First-principles data

1. hydrogen interstitial near the heterointerface of an amorphous Al2O3 film on amorphous Si3N4, 1.1 Å inside a-Si3N4 from interface 2, coordinated by 1 O (q = +1) or by 1 Al and 1 Si (q = -1): TASK (remark: one site in one model; its depth differs with its charge; the same calculation in HSE06 missed its lab check) trap energy ET − EV for the +1/-1 transition, with respect to the a-Si3N4 valence band 1.10 eV
2. N vacancy near the interface of SiO2 on Si3N4 (model 2), at a depth of 2.2 Å in amorphous Si3N4 from interface 2, 3-fold coordinated by Si: HSE06 hybrid DFT (remark: one site in one model; one charge is only metastable; the glass itself may hold the carrier; this method missed its lab check) trap energy ET − EV for the -1/-2 transition, with respect to the a-Si3N4 valence band 4.54 eV, (-1/-2) charge transition level below the CBM of amorphous Si3N4 -0.09 eV, trap energy ET − EV for the -1/-2 transition, with respect to the a-SiO2 valence band 7.16 eV, (-1/-2) charge transition level below the CBM of amorphous SiO2 0.32 eV